{"formula": "Al(N(CH3)2)3 adsorbed on Al-terminated RuAl(100) precovered with 1.9 (EtCp) per nm²", "case": "lateral cell area: 1.61 nm²", "xc": "RPBE//rev-vdW-DF2", "remark": "the layer has a lower arrangement that the search missed; the search may have missed a lower arrangement of the layer; a rough estimate, and no saddle", "energy to press the molecule through the layer, relative to the gas [eV]": 0.90}